the breaking of the Hf-O bond in a cluster model of HfO₂, Hf(OH)₃-OHf(OH)₃, on reaction with H₃PO₄ in the aqueous phase (1 M etchant, 3 more waters treated explicitly, bond from the metal to the incoming group forms first) was studied in ωB97M-V/SMD//B3LYP-D4 (remark: this method missed its lab check; the metal has fewer neighbors than in many solids, so may react far more easily than its film; the metal may hold too few waters; ωB97M-V's barriers on metals are below measured ones; forms with a further bridge, which can be much lower, were left out), where its gas-phase electronic part of the Gibbs energy barrier at 25 °C equals 189.4 kJ/mol, its continuum solvation part of the Gibbs energy barrier at 25 °C equals -123.2 kJ/mol, its zero-point part of the Gibbs energy barrier at 25 °C equals -10.2 kJ/mol, its thermal enthalpy part of the Gibbs energy barrier at 25 °C equals 0.8 kJ/mol and its entropic (-TΔS) part of the Gibbs energy barrier at 25 °C equals -2.3 kJ/mol.
the aqueous cleavage of the Si-Si bond of SiH2(OH)-SiH3 (a cluster model of silicon) by acid hydrolysis with H3O⁺ (3 further explicit waters, etchant at 1 mol/L, direct path with no adduct) was studied in ωB97M-V/SMD//B3LYP-D4 (remark: this method missed its lab check; probably too high, as the hydronium must stay beside the bond), where its gas-phase electronic part of the Gibbs energy barrier at 25 °C equals 299.6 kJ/mol, its continuum solvation part of the Gibbs energy barrier at 25 °C equals -210.5 kJ/mol, its zero-point part of the Gibbs energy barrier at 25 °C equals 8.1 kJ/mol, its thermal enthalpy part of the Gibbs energy barrier at 25 °C equals -5.6 kJ/mol and its entropic (-TΔS) part of the Gibbs energy barrier at 25 °C equals 59.5 kJ/mol.
the SiF₂-Si bond along an edge of a ten-atom silicon cage with H caps, as on Si(100), under aqueous H₂O₂/F⁻ oxidation (3 extra waters included explicitly, relative to the preassociated etchant at 1 M, multistep oxidation path) was studied in ωB97M-V/SMD//B3LYP-D4 (remark: this method missed its lab check; a lower path may exist), where its gas-phase electronic part of the Gibbs energy barrier at 25 °C equals 98.4 kJ/mol, its continuum solvation part of the Gibbs energy barrier at 25 °C equals -20.7 kJ/mol, its zero-point part of the Gibbs energy barrier at 25 °C equals -10.6 kJ/mol, its thermal enthalpy part of the Gibbs energy barrier at 25 °C equals -0.4 kJ/mol and its entropic (-TΔS) part of the Gibbs energy barrier at 25 °C equals -0.3 kJ/mol.
cleavage of the SiH(OH)-Si back bond (the Si-Si bond) by aqueous F⁻ and NH₄⁺ on an edge of a ten-atom Si cluster capped with H, representing a Si(100) face (associative mechanism, 3 additional explicit waters, preformed etchant complex at 1 mol/L) was studied in ωB97M-V/SMD//B3LYP-D4 (remark: this method missed its lab check; B3LYP-D4 and ωB97M-V disagree, so the saddle may be misplaced), where its gas-phase electronic part of the Gibbs energy barrier at 25 °C equals -50.2 kJ/mol, its continuum solvation part of the Gibbs energy barrier at 25 °C equals 26.3 kJ/mol, its zero-point part of the Gibbs energy barrier at 25 °C equals 8.4 kJ/mol, its thermal enthalpy part of the Gibbs energy barrier at 25 °C equals -0.4 kJ/mol and its entropic (-TΔS) part of the Gibbs energy barrier at 25 °C equals 57.7 kJ/mol.
aqueous Ge-O scission with F⁻ as the etching species (Ge(SiH₃)₃-OH cluster for SiGe) (3 extra explicit H2O, [etchant] = 1 M, associative pathway) was studied in ωB97M-V/SMD//B3LYP-D4 (remark: this method missed its lab check; rough, as its top isn't a saddle), where its gas-phase electronic part of the Gibbs energy barrier at 25 °C equals -56.8 kJ/mol, its continuum solvation part of the Gibbs energy barrier at 25 °C equals 70.7 kJ/mol, its zero-point part of the Gibbs energy barrier at 25 °C equals 7.5 kJ/mol, its thermal enthalpy part of the Gibbs energy barrier at 25 °C equals -2.5 kJ/mol and its entropic (-TΔS) part of the Gibbs energy barrier at 25 °C equals 61.2 kJ/mol.
wet-chemical Ge-Si bond oxidation in SiGe (GeH₂(SiH₃)-SiH₃ cluster) by aqueous H₂O₂ containing HCl (3 extra explicit H2O, preassociated etchant at 1 mol/L, concerted oxidation) was studied in ωB97M-V/SMD//B3LYP-D4 (remark: this method missed its lab check; ωB97M-V's barriers for Ge and SiGe are far above those from measured etch rates), where its gas-phase electronic part of the Gibbs energy barrier at 25 °C equals 124.1 kJ/mol, its continuum solvation part of the Gibbs energy barrier at 25 °C equals -42.2 kJ/mol, its zero-point part of the Gibbs energy barrier at 25 °C equals -0.8 kJ/mol and its thermal enthalpy part of the Gibbs energy barrier at 25 °C equals 0.1 kJ/mol.
hydrolysis of the Si–N bond in the silicon nitride cluster model SiF₃-NHSiF₃ by water in aqueous solution (associative route in pure H₂O, 3 explicit waters in addition to the reactants) was studied in ωB97M-V/SMD//B3LYP-D4 (remark: this method missed its lab check; ωB97M-V's Si-N barriers are far below those from measured etch rates), where its gas-phase electronic part of the Gibbs energy barrier at 25 °C equals 57.1 kJ/mol, its continuum solvation part of the Gibbs energy barrier at 25 °C equals -14.3 kJ/mol, its zero-point part of the Gibbs energy barrier at 25 °C equals -9.4 kJ/mol, its thermal enthalpy part of the Gibbs energy barrier at 25 °C equals -1.0 kJ/mol and its entropic (-TΔS) part of the Gibbs energy barrier at 25 °C equals 2.5 kJ/mol.
Within ωB97M-V/SMD//B3LYP-D4, the aqueous cleavage of the Si-N bond of Si(NH2)2(OH)-NH2 (a cluster model of silicon nitride) by two HF (3 further explicit waters, etchant at 1 mol/L, its parts already together, associative path) (remark: this method missed its lab check; ωB97M-V's Si-N barriers are far below those from measured etch rates) is found to have a gas-phase electronic part of the Gibbs energy barrier at 25 °C of 35.8 kJ/mol, a continuum solvation part of the Gibbs energy barrier at 25 °C of 23.2 kJ/mol, a zero-point part of the Gibbs energy barrier at 25 °C of -12.6 kJ/mol, a thermal enthalpy part of the Gibbs energy barrier at 25 °C of 0.1 kJ/mol and an entropic (-TΔS) part of the Gibbs energy barrier at 25 °C of 1.1 kJ/mol.
silicon–silicon bond cleavage of SiF₃–SiH₂CH₃ by HF₂⁻ in water, modelling carbon-doped silicon (3 extra explicit H2O, [etchant] = 1 M, associative pathway) was studied in ωB97M-V/SMD//B3LYP-D4 (remark: this method missed its lab check), where its gas-phase electronic part of the Gibbs energy barrier at 25 °C equals 125.0 kJ/mol, its continuum solvation part of the Gibbs energy barrier at 25 °C equals -43.7 kJ/mol, its zero-point part of the Gibbs energy barrier at 25 °C equals -4.0 kJ/mol, its thermal enthalpy part of the Gibbs energy barrier at 25 °C equals -5.2 kJ/mol and its entropic (-TΔS) part of the Gibbs energy barrier at 25 °C equals 14.4 kJ/mol.
Within ωB97M-V/SMD//B3LYP-D4, the breaking of the Zr-O bond by HCl(aq) in zirconium silicate modeled as the cluster Zr(OSiH₃)₂(OH)-OSiH₃ (reactants plus 3 explicit H2O, preformed etchant complex conc. 1 M, incoming group attaches to the metal first) (remark: this method missed its lab check; B3LYP-D4 and ωB97M-V disagree, so the saddle may be misplaced; the metal has fewer neighbors than in many solids, so may react far more easily than its film; the metal may hold too few waters; ωB97M-V's barriers on metals are below measured ones; forms with a further bridge, which can be much lower, were left out) is found to have a gas-phase electronic part of the Gibbs energy barrier at 25 °C of 51.1 kJ/mol, a continuum solvation part of the Gibbs energy barrier at 25 °C of -2.3 kJ/mol, a zero-point part of the Gibbs energy barrier at 25 °C of -1.1 kJ/mol, a thermal enthalpy part of the Gibbs energy barrier at 25 °C of -1.3 kJ/mol and an entropic (-TΔS) part of the Gibbs energy barrier at 25 °C of 6.2 kJ/mol.
Within ωB97M-V/SMD//B3LYP-D4, the reaction in which HF₂⁻ cleaves the Ti–N bond of TiF₃-NHTi(OH)₃, a model fragment of an oxidised titanium nitride surface, in an aqueous medium (1 M etchant, 3 more waters treated explicitly, bond from the metal to the incoming group forms first) (remark: this method missed its lab check; the metal has fewer neighbors than in many solids, so may react far more easily than its film; the metal may hold too few waters; ωB97M-V's barriers on metals are below measured ones; forms with a further bridge, which can be much lower, were left out) is found to have a gas-phase electronic part of the Gibbs energy barrier at 25 °C of 31.1 kJ/mol, a continuum solvation part of the Gibbs energy barrier at 25 °C of 22.5 kJ/mol, a zero-point part of the Gibbs energy barrier at 25 °C of -5.3 kJ/mol, a thermal enthalpy part of the Gibbs energy barrier at 25 °C of -1.2 kJ/mol and an entropic (-TΔS) part of the Gibbs energy barrier at 25 °C of 2.2 kJ/mol.
the breaking of the Ga-As bond in a cluster model of GaAs, GaCl₂(H₂O)-AsH₂, on reaction with OH⁻ in the aqueous phase (1 M etchant, +3 explicit H2O, hydrolytic cleavage) was studied in ωB97M-V/SMD//B3LYP-D4 (remark: this method missed its lab check; the metal has fewer neighbors than in many solids, so may react far more easily than its film; the metal may hold too few waters; ωB97M-V's barriers on metals are below measured ones), where its gas-phase electronic part of the Gibbs energy barrier at 25 °C equals 110.8 kJ/mol, its continuum solvation part of the Gibbs energy barrier at 25 °C equals -3.6 kJ/mol, its zero-point part of the Gibbs energy barrier at 25 °C equals -3.6 kJ/mol, its thermal enthalpy part of the Gibbs energy barrier at 25 °C equals -3.1 kJ/mol and its entropic (-TΔS) part of the Gibbs energy barrier at 25 °C equals 5.8 kJ/mol.
the aqueous cleavage of the Ta-O bond of TaO(OH)2-OTaO(OH)2 (a cluster model of Ta2O5) by HF2⁻ (6 further explicit waters, etchant at 1 mol/L, a path on which the metal first binds the new group) was studied in ωB97M-V/SMD//B3LYP-D4 (remark: this method missed its lab check; rough, as its top isn't a saddle; the metal has fewer neighbors than in many solids, so may react far more easily than its film; the metal may hold too few waters; ωB97M-V's barriers on metals are below measured ones; forms with a further bridge, which can be much lower, were left out), where its gas-phase electronic part of the Gibbs energy barrier at 25 °C equals 89.3 kJ/mol, its continuum solvation part of the Gibbs energy barrier at 25 °C equals -23.4 kJ/mol, its zero-point part of the Gibbs energy barrier at 25 °C equals 0.5 kJ/mol, its thermal enthalpy part of the Gibbs energy barrier at 25 °C equals -2.4 kJ/mol and its entropic (-TΔS) part of the Gibbs energy barrier at 25 °C equals 3.7 kJ/mol.
the aqueous cleavage of the Si-N bond of SiF3-NHSiH3 (a cluster model of silicon nitride) by H2SO4 (3 further explicit waters, etchant at 1 mol/L, its parts already together, associative path) was studied in ωB97M-V/SMD//B3LYP-D4 (remark: this method missed its lab check; counts from a minimum that may not be reached; rough, as its top isn't a saddle; ωB97M-V's Si-N barriers are far below those from measured etch rates), where its gas-phase electronic part of the Gibbs energy barrier at 25 °C equals 48.8 kJ/mol, its continuum solvation part of the Gibbs energy barrier at 25 °C equals 33.9 kJ/mol, its zero-point part of the Gibbs energy barrier at 25 °C equals -16.8 kJ/mol, its thermal enthalpy part of the Gibbs energy barrier at 25 °C equals 5.4 kJ/mol and its entropic (-TΔS) part of the Gibbs energy barrier at 25 °C equals -13.9 kJ/mol.
Within ωB97M-V/SMD//B3LYP-D4, aqueous HF scission of the Si-O bond of Si(OH)₂-O within the cyclic cluster Si(OH)₂O(SiH₂O)₃, a SiO₂ model (3 extra explicit H2O, [etchant] = 1 M, associative pathway) (remark: this method missed its lab check) is found to have a gas-phase electronic part of the Gibbs energy barrier at 25 °C of 25.8 kJ/mol, a continuum solvation part of the Gibbs energy barrier at 25 °C of -34.5 kJ/mol, a zero-point part of the Gibbs energy barrier at 25 °C of 7.3 kJ/mol and a thermal enthalpy part of the Gibbs energy barrier at 25 °C of -1.8 kJ/mol.
Within ωB97M-V/SMD//B3LYP-D4, the aqueous-phase Si-C oxidation of Si(OH)F₂-CH₂SiH₃ (cluster model of either SiC or SiCO) by H₂O₂ with F⁻ ion (3 extra waters included explicitly, relative to the preassociated etchant at 1 M, multistep oxidation path) (remark: this method missed its lab check; probably too high, as this functional overestimates saddles with a long O-O bond) is found to have a gas-phase electronic part of the Gibbs energy barrier at 25 °C of 165.7 kJ/mol, a continuum solvation part of the Gibbs energy barrier at 25 °C of -36.6 kJ/mol, a zero-point part of the Gibbs energy barrier at 25 °C of -8.8 kJ/mol, a thermal enthalpy part of the Gibbs energy barrier at 25 °C of -2.4 kJ/mol and an entropic (-TΔS) part of the Gibbs energy barrier at 25 °C of 7.1 kJ/mol.